Calculated properties

## Y2VIr3 in R-3m, neutral Y-on-Ir antisite, 24-atom cell
GGA-PBEsol results
electronic DOS in a window of about ±0.4 eV centered on the Fermi energy: 0.649 states/eV per atom

## trigonal VPbAsO6 in P312, No. 149, neutral interstitial vanadium, 27-atom supercell, referenced to the pure elements
r²SCAN results
remark: doubtful: the run may have ended in a false, metastable or unconverged electronic or spin state
formation energy: -3.11 eV

## orthorhombic yttrium tantalate(100) slab in Pmn21, No. 31, film thickness 8.9 Å
vdW-DF3-opt2 results
conduction band minimum below the vacuum level: 2.26 eV

## tetragonal Sn2Pb3SSe4 in I4/mmm, No. 139, neutral lead on the tin site, 30 atoms/cell
r²SCAN results
remark: doubtful: the cell, or its vacuum, may be too small for this result
average outward displacement of the defect's nearest neighbors: 0.042 Å

## monoclinic Nb2TaP3 in Cm, No. 8, neutral niobium vacancy (site 4 of 4), 48-atom supercell, referenced to the pure elements
PET-OMat-S (machine-learned potential) results
formation energy: 3.76 eV

## triclinic ordered Sn0.5Si0.25Ge0.25SSe in P-1, No. 2
HSE12 results
m_e*: 0.47 m0

## orthorhombic magnesium silicide(001) slab in Pnma, No. 62, film thickness 8.0 Å
GGA-PBEsol results
E_vac − E_F: 3.62 eV

## tetragonal CuAgHf2 in P4mm, No. 99, neutral boron interstitial, 32 atoms/cell
HSE results
electronic DOS in a window of about ±0.4 eV centered on the Fermi energy: 0.360 states/eV per atom

## orthorhombic NiZrSi2(001) slab in Cmcm, No. 63, film thickness 13.4 Å
r²SCAN results
surface energy: 1.55 J/m^2

## Ag8SbAsP in C2
PET-MAD-S 1.6 (machine-learned potential) results
volume per atom: 19.5 Å^3/atom

## HfZrMoZn in P4mm, (110) surface, 7.1 Å film
HSE12+SOC results
computed band gap: 0.00 eV

## tetragonal In5Pt in I4/mcm, No. 140, neutral indium vacancy (9-fold site), 24 atoms/cell
HSE12s results
remark: doubtful
electronic DOS in a window of about ±0.4 eV centered on the Fermi energy: 0.300 states/eV per atom